DFT results

According to DFT-r2SCAN, Ag₂Ca₆S (P2₁/c) has a free-carrier plasma frequency of 2.42 eV, an rms band velocity at the Fermi level of 3.16 ×10⁵ m/s, a ρλ of 28.5 ×10⁻¹⁶ Ω m², a lowest plasma frequency ωp of 2.17 eV, a plasma frequency along the direction where it is highest of 2.69 eV and a product of resistivity and electron mean free path along the most favourable axis of 23.9 ×10⁻¹⁶ Ω m².

According to DFT-r2SCAN, MgPrSi₂ (I4₁/amd) has a free-carrier plasma frequency of 3.12 eV, an rms band velocity at the Fermi level of 6.22 ×10⁵ m/s, a ρλ of 33.7 ×10⁻¹⁶ Ω m², a lowest plasma frequency ωp of 2.02 eV, a plasma frequency along the direction where it is highest of 3.54 eV and a product of resistivity and electron mean free path along the most favourable axis of 27.6 ×10⁻¹⁶ Ω m².

At the DFT-r2SCAN level, V12CrGa3 (Pmmm) shows a free-carrier plasma frequency of 2.33 eV, an rms band velocity at the Fermi level of 1.88 ×10⁵ m/s, a ρλ of 18.8 ×10⁻¹⁶ Ω m², a lowest plasma frequency ωp of 2.12 eV, a plasma frequency along the direction where it is highest of 2.44 eV and a product of resistivity and electron mean free path along the most favourable axis of 17.3 ×10⁻¹⁶ Ω m².

According to DFT-r2SCAN, Mg2NiRh (P4/mmm) has a free-carrier plasma frequency of 5.31 eV, an rms band velocity at the Fermi level of 6.33 ×10⁵ m/s, a ρλ of 12.6 ×10⁻¹⁶ Ω m², a lowest plasma frequency ωp of 5.15 eV, a plasma frequency along the direction where it is highest of 5.39 eV and a product of resistivity and electron mean free path along the most favourable axis of 11.9 ×10⁻¹⁶ Ω m².

According to DFT-r2SCAN, AlCu₆Sr (Immm) has a free-carrier plasma frequency of 5.80 eV, an rms band velocity at the Fermi level of 7.51 ×10⁵ m/s, a ρλ of 11.5 ×10⁻¹⁶ Ω m², a lowest plasma frequency ωp of 4.30 eV, a plasma frequency along the direction where it is highest of 7.04 eV and a product of resistivity and electron mean free path along the most favourable axis of 8.18 ×10⁻¹⁶ Ω m².

According to DFT-r2SCAN, Fe₄ZrB (P6/mmm) has a free-carrier plasma frequency of 3.68 eV, an rms band velocity at the Fermi level of 3.52 ×10⁵ m/s, a ρλ of 14.1 ×10⁻¹⁶ Ω m², a lowest plasma frequency ωp of 3.37 eV, a plasma frequency along the direction where it is highest of 4.21 eV and a product of resistivity and electron mean free path along the most favourable axis of 13.9 ×10⁻¹⁶ Ω m².

According to DFT-r2SCAN, Zn₂Cu₄MnSc (P4/mmm) has a free-carrier plasma frequency of 4.73 eV, an rms band velocity at the Fermi level of 5.17 ×10⁵ m/s, a ρλ of 12.3 ×10⁻¹⁶ Ω m², a lowest plasma frequency ωp of 3.55 eV, a plasma frequency along the direction where it is highest of 5.23 eV and a product of resistivity and electron mean free path along the most favourable axis of 10.2 ×10⁻¹⁶ Ω m².

At the DFT-r2SCAN level, CuTi₂Ge₂ (C2/m) shows a free-carrier plasma frequency of 2.83 eV, an rms band velocity at the Fermi level of 2.91 ×10⁵ m/s, a ρλ of 18.9 ×10⁻¹⁶ Ω m², a lowest plasma frequency ωp of 2.50 eV, a plasma frequency along the direction where it is highest of 3.20 eV and a product of resistivity and electron mean free path along the most favourable axis of 15.8 ×10⁻¹⁶ Ω m².

At the DFT-r2SCAN level, ZnPt₆Rh₅ (Immm) shows a free-carrier plasma frequency of 4.22 eV, an rms band velocity at the Fermi level of 2.88 ×10⁵ m/s, a ρλ of 9.14 ×10⁻¹⁶ Ω m², a lowest plasma frequency ωp of 3.76 eV, a plasma frequency along the direction where it is highest of 4.46 eV and a product of resistivity and electron mean free path along the most favourable axis of 8.25 ×10⁻¹⁶ Ω m².

At the DFT-r2SCAN level, Pd₃NiSb₈ (R3̄) shows a free-carrier plasma frequency of 2.77 eV, an rms band velocity at the Fermi level of 4.68 ×10⁵ m/s, a ρλ of 31.5 ×10⁻¹⁶ Ω m², a lowest plasma frequency ωp of 2.72 eV, a plasma frequency along the direction where it is highest of 2.80 eV and a product of resistivity and electron mean free path along the most favourable axis of 30.9 ×10⁻¹⁶ Ω m².

According to DFT-r2SCAN, GaNiS₂ (P4̄m2) has a free-carrier plasma frequency of 1.38 eV, an rms band velocity at the Fermi level of 2.37 ×10⁵ m/s, a ρλ of 66.6 ×10⁻¹⁶ Ω m², a lowest plasma frequency ωp of 0.71 eV, a plasma frequency along the direction where it is highest of 1.61 eV and a product of resistivity and electron mean free path along the most favourable axis of 49.8 ×10⁻¹⁶ Ω m².

At the DFT-r2SCAN level, Cu₃Y₇ (P6₃mc) shows a free-carrier plasma frequency of 1.36 eV, an rms band velocity at the Fermi level of 1.51 ×10⁵ m/s, a ρλ of 44.0 ×10⁻¹⁶ Ω m², a lowest plasma frequency ωp of 1.26 eV, a plasma frequency along the direction where it is highest of 1.54 eV and a product of resistivity and electron mean free path along the most favourable axis of 38.1 ×10⁻¹⁶ Ω m².

At the DFT-r2SCAN level, HfTaGa (Fmmm) shows a free-carrier plasma frequency of 3.15 eV, an rms band velocity at the Fermi level of 4.90 ×10⁵ m/s, a ρλ of 25.1 ×10⁻¹⁶ Ω m², a lowest plasma frequency ωp of 2.68 eV, a plasma frequency along the direction where it is highest of 3.83 eV and a product of resistivity and electron mean free path along the most favourable axis of 16.9 ×10⁻¹⁶ Ω m².

According to DFT-r2SCAN, Cr₃GeN (P4̄m2) has a free-carrier plasma frequency of 2.28 eV, an rms band velocity at the Fermi level of 1.92 ×10⁵ m/s, a ρλ of 20.5 ×10⁻¹⁶ Ω m², a lowest plasma frequency ωp of 1.65 eV, a plasma frequency along the direction where it is highest of 2.53 eV and a product of resistivity and electron mean free path along the most favourable axis of 17.8 ×10⁻¹⁶ Ω m².

At the DFT-r2SCAN level, Ga₂MnTi₈ (Immm) shows a free-carrier plasma frequency of 1.57 eV, an rms band velocity at the Fermi level of 1.62 ×10⁵ m/s, a ρλ of 34.3 ×10⁻¹⁶ Ω m², a lowest plasma frequency ωp of 1.30 eV, a plasma frequency along the direction where it is highest of 1.88 eV and a product of resistivity and electron mean free path along the most favourable axis of 24.9 ×10⁻¹⁶ Ω m².

At the DFT-r2SCAN level, Co₂FeTi (P4/mmm) shows a free-carrier plasma frequency of 4.17 eV, an rms band velocity at the Fermi level of 4.92 ×10⁵ m/s, a ρλ of 14.4 ×10⁻¹⁶ Ω m², a lowest plasma frequency ωp of 3.88 eV, a plasma frequency along the direction where it is highest of 4.69 eV and a product of resistivity and electron mean free path along the most favourable axis of 11.4 ×10⁻¹⁶ Ω m².